Calculated properties

Crystal & Case & Method & Remark & Harmonic wavenumber (intensity-weighted mean) [cm-1] & Harmonic wavenumber with D in place of H [cm-1] \\
\hline
alpha-cristobalite SiO₂ (101) surface carrying 4.9 × 10¹⁴ single silanols/cm² & band of the umbrella of CH3 bonded to Ga (2 modes per cell) at the reacting site after the step O-SiMe3* + GaMe3 → O-GaMe2* + SiMe4 (earlier: SiMe3(NMe2) binds at O-H and loses NMe2 as HNMe2), computational cell 1.6 nm² in area & r2SCAN+rVV10 & such values missed their lab check in r2SCAN+rVV10; the product may have lower forms & 1228 & 957 \\